DFT results

We ran PBEsol on Ta2GeB (space group P63/mmc, #194) and found that its formation energy is -0.55 eV per atom.
We ran r2SCAN+D3(BJ)-ATM on Mo2RuAg (space group P4mm, #99) and found that its formation energy is 0.43 eV per atom.
We ran optB88-vdW on Li2Tl2STe3 (space group C2, #5) (remark: doubtful: it includes the strain energy of another functional's geometry) and found that its formation energy is -0.51 eV per atom.
We ran PET-OMAD-S (machine-learned potential) on Cu2HgSiSe2Te2 (space group Fmm2) and found that its formation energy is -0.16 eV per atom.
When IrRhIn2 (space group P4/mmm, #123) is calculated with RPA@r2SCAN, the formation energy is -0.33 eV per atom.
When Sn3SbO4F3 (space group R3) is calculated with PBEsol, the formation energy is -1.65 eV per atom.
We ran HSE06 on KNaSn2Bi2 (space group P4mm) and found that its formation energy is -0.14 eV per atom.
We ran r2SCAN on BaCuAs2 (space group R-3m) and found that its formation energy is -0.44 eV per atom.
When Cu2InGaO4 (space group C2/m, #12) is calculated with r2SCAN-L (remark: doubtful: it includes the strain energy of another functional's geometry), the formation energy is -1.37 eV per atom.
When Ba2SrCaTe4 (space group Cmmm, #65) is calculated with SevenNet-0 (machine-learned potential), the formation energy is -1.75 eV per atom.
We ran r2SCAN+D4 on RbK2Cu3P2 (space group R-3m, #166) and found that its formation energy is -0.38 eV per atom.
When MgHfRh4Zn2 (space group P4/mmm, #123) is calculated with GAM, the formation energy is -0.66 eV per atom.